First-principles data

L12 TaRh3 [Pm-3m], Cu substituting for Ta, 1 in 8 / r2SCAN / ΔE_sub: 3.07 eV
ZrMnGe2 [P4/nmm, #129], zinc incorporated on the manganese sublattice (ZnMn), 1 in 8 / PBEsol / ΔE_sub: 0.48 eV
Ca3Zn4 [C2/m, #12], indium incorporated on the zinc sublattice (InZn) (8-fold site), 1 in 20 / PET-OMat-S (machine-learned potential) / ΔE_sub: -0.26 eV
ScI3, titanium incorporated on the scandium sublattice (TiSc) in a sheet, 1 in 8 / r²SCAN+D3(BJ)-ATM / ΔE_sub: 2.07 eV
La3Ir2PtSn3 [P31m], Bi substituting for Sn, 1 in 9 / PBEsol / ΔE_sub: 0.46 eV
GaAl7N7As [Pm, #6], scandium incorporated on the aluminum sublattice (ScAl) (site 1 of 7), 1 in 14 / PBEsol / ΔE_sub: -0.61 eV
CsReF8 [P4/nmm], Rb substituting for Cs, 1 in 4 / r²SCAN+SOC / ΔE_sub: 0.16 eV
MgHfNiZn [F-43m, #216], indium incorporated on the magnesium sublattice (InMg), 1 in 8 / SevenNet-l3i5 (machine-learned potential) / ΔE_sub: 0.09 eV
Ta3Sn [Pm-3n, #223], tungsten incorporated on the tin sublattice (WSn), 1 in 8 / GAM (remark: doubtful: it includes the strain energy of another functional's geometry) / ΔE_sub: 0.24 eV
rhombohedral Bi2Se3 [R-3m], Be substituting for Bi, 1 in 14 / PBEsol+D3(BJ) (remark: doubtful: it includes the strain energy of another functional's geometry) / ΔE_sub: 0.87 eV
Pd9NiIn2 [P4/mmm, #123], iron incorporated on the palladium sublattice (FePd) (site 3 of 4), 1 in 18 / MACE-MPA-0 (machine-learned potential) / ΔE_sub: 0.64 eV
baddeleyite-type TiO2 [P2_1/c, #14], copper incorporated on the titanium sublattice (CuTi), 1 in 8 / r²SCAN+D3(BJ) / ΔE_sub: 10.31 eV
ScTi5Co6 [C2/m, #12], hafnium incorporated on the titanium sublattice (HfTi) (site 2 of 3), 1 in 10 / r2SCAN / ΔE_sub: 0.15 eV
BC8 Si, substitutional vanadium atom, 1 in 64 / r2SCAN / ΔE_sub: 1.34 eV
Y2Ge [P31m], Pb substituting for Ge (site 2 of 2), 1 in 9 / MS-PBEl (remark: doubtful: it includes the strain energy of another functional's geometry) / ΔE_sub: 0.41 eV
Ag2In2SSe3 [C2, #5], antimony incorporated on the sulfur sublattice (SbS), 1 in 4 / PBEsol / ΔE_sub: 1.60 eV
Ti3Bi [Pm-3n], Mg substituting for Bi, 1 in 8 / r²SCAN-L / ΔE_sub: 1.20 eV
purple plague (AuAl2) [Fm-3m, #225], lithium incorporated on the aluminum sublattice (LiAl), 1 in 32 / LDA (remark: doubtful: it includes the strain energy of another functional's geometry) / ΔE_sub: 0.19 eV
TiCoSi [P31m, #157], rhodium incorporated on the titanium sublattice (RhTi), 1 in 9 / PET-OMat-S (machine-learned potential) / ΔE_sub: 0.46 eV
Ga8TeSe4S3 [P3m1, #156], cadmium incorporated on the gallium sublattice (CdGa) (site 1 of 8), 1 in 24 / r²SCAN+rVV10 / ΔE_sub: 0.77 eV
Ti3NbC2N2 [R3m], Si substituting for C (next to 6 Ti), 1 in 8 / r2SCAN / ΔE_sub: 4.04 eV
chalcopyrite CuAlSe2, lithium incorporated on the aluminum sublattice (LiAl), 1 in 8 / r²SCAN+D3(BJ)-ATM (remark: doubtful: it includes the strain energy of another functional's geometry) / ΔE_sub: 0.77 eV
BaAuSn [P6_3/mmc, #194], lead incorporated on the tin sublattice (PbSn), 1 in 8 / HSE06 (remark: doubtful: it includes the strain energy of another functional's geometry) / ΔE_sub: 0.33 eV
fluorite-type CoSi2, nickel incorporated on the silicon sublattice (NiSi), 1 in 32 / SevenNet-0 (machine-learned potential) / ΔE_sub: -0.35 eV
SrNiAl2 [R-3m, #166], lead incorporated on the aluminum sublattice (PbAl), 1 in 16 / HSE06 / ΔE_sub: 0.16 eV
Cd2SSe [Pmm2, #25], indium incorporated on the cadmium sublattice (InCd) (site 5 of 6), 1 in 16 / PBEsol / ΔE_sub: 0.66 eV
Sr2Ag4BiSb3 [C222], As substituting for Sb (4-fold site), 1 in 9 / HSE06 (remark: doubtful: it includes the strain energy of another functional's geometry) / ΔE_sub: 0.19 eV
tetragonal ZrO2, calcium incorporated on the zirconium sublattice (CaZr), 1 in 16 / MACE-MPA-0 (machine-learned potential) / ΔE_sub: 4.56 eV
Ba2SiSe4 [P21/m], Ge substituting for Si, 1 in 4 / TM (remark: doubtful: it includes the strain energy of another functional's geometry) / ΔE_sub: 0.74 eV
YNi3AuB [P-31m, #162], selenium incorporated on the boron sublattice (SeB), 1 in 6 / SCAN+rVV10 (remark: doubtful: it includes the strain energy of another functional's geometry) / ΔE_sub: 1.64 eV
CaCuF5 [C2/c, #15], yttrium incorporated on the calcium sublattice (YCa), 1 in 4 / MACE-MPA-0+D3(BJ) (machine-learned potential) (remark: not the ground state) / ΔE_sub: -3.71 eV
Ca2SnSe4 [Pbam, #55], antimony incorporated on the selenium sublattice (SbSe) (next to 4 Ca and 1 Sn), 1 in 16 / r²SCAN+SOC (remark: doubtful: it includes the strain energy of another functional's geometry) / ΔE_sub: 3.19 eV